HfNbCr4 in F-43m, Co substituting for Cr, 1 in 16 / HSE06 / mean density of states in a window of roughly ±0.4 eV centred on E_F 0.529 states/eV per atom
orthorhombic Ni4Cu2Ag intermetallic in #38 / MACE-MPA-0 (machine-learned potential) / E_f 0.10 eV atom⁻¹
monoclinic I in #13, neutral iodine self-interstitial (I_i), calculated in a cell of 32 atoms / HISS / computed largest gap near E_F 0.657 eV / largest local spin magnetic moment μ_spin 0.284 μB [observed: undoped I2 (orthorhombic): band gap 1.3 eV (approximate value)]
rhombohedral Al5Ga3P2As6 in #160 / HISS / computed largest gap near E_F 2.042 eV / computed E_gap (HOMO-LUMO) 2.042 eV
tetragonal KAgSe (potassium silver selenide) in #129, neutral potassium vacancy defect (VK), calculated in a cell of 24 atoms / r2SCAN+D3(BJ)-ATM / computed largest gap near E_F 1.067 eV / computed E_gap (HOMO-LUMO) 0.000 eV
orthorhombic Ni6In2SnSb (nickel indium tin antimonide) in #25, neutral nickel vacancy defect (VNi) (next to 2 In, 6 Ni, 2 Sb and 1 Sn), calculated in a cell of 30 atoms / PBEsol+DMFT / largest long-lived d-shell local moment in the paramagnetic state 0.097 μB / highest instantaneous on-site magnetic moment of the d electrons 0.996 μB
HfZrMn3Ge4 in Fmm2 / PBEsol / computed energy band gap 0.00 eV
triclinic La6CoRhC8 (lanthanum cobalt rhodium carbide) in #2 / MS-PBEl / E_f -0.30 eV atom⁻¹
Ga5AlN5As in P3, neutral Ga vacancy (site 3 of 3), 36-atom cell, from the pure elements / PBEsol / formation enthalpy 6.77 eV
orthorhombic Ba2Au3AgGa4 intermetallic in #21, cesium atom occupying a barium lattice site (CsBa), site fraction 1/6 / r2SCAN / energy of substitution 2.15 eV
Lu2Ir2O7 in Fd-3m, neutral Lu-on-Ir antisite, 44-atom cell / BLYP / mean density of states in a window of roughly ±0.4 eV centred on E_F 0.441 states/eV per atom
monoclinic CuIrS2 (copper iridium sulfide) in #11, tin atom occupying an iridium lattice site (SnIr), site fraction 1/8 / SevenNet-0 (machine-learned potential) / energy of substitution -0.11 eV
orthorhombic Ta6Mo2W3Co intermetallic in #71 / EAM (force field) / shear sound speed (polycrystalline) 2.283 km/s / Debye temperature Θ_D from the average sound velocity 299.0 K
YCuSb2 in P4/nmm, (100) surface, 8.5 Å film / rev-vdW-DF2 (remark: doubtful: it includes the strain energy of another functional's geometry) / surface energy σ 0.95 J/m²
cubic ZrRh26 intermetallic in #225 / r2SCAN / mean density of states in a window of roughly ±0.4 eV centred on E_F 1.274 states/eV per atom
BaSr2Ca4 in P3m1, (11-20) surface, 8.0 Å film / PBEsol / surface energy σ 0.46 J/m²